First-principles data

| Crystal | Space group | System | Method | Remark | Highest optical phonon frequency at Γ [cm^-1] |
|---|---|---|---|---|---|
| Ta4ZrNbW2Co4 | Amm2 | -0.75% biaxial strain in the (001) plane | PET-OMAD-S (machine-learned potential) | without LO-TO splitting | 304 |
| ordered Ga<sub>0.75</sub>Al<sub>0.25</sub>P<sub>0.25</sub>As<sub>0.75</sub> | R3m, #160 | -1.2% isotropic strain within the (11-20) plane | PET-OMAD-S (machine-learned potential) | without LO-TO splitting | 376 |
| ZrSn<sub>2</sub>S<sub>3</sub>Se<sub>3</sub> | R3, #146 | - | r2SCAN+D3(BJ) | without LO-TO splitting | 321 |
| AlTiO3 | R-3 | in the unit cell of TiRuO3 | GGA-PBEsol | without LO-TO splitting | 624 |